rVV10 run on GaB2N3 in Fmm2, orthorhombic finished: hole effective mass (harmonic mean over directions) = 1.135 m_0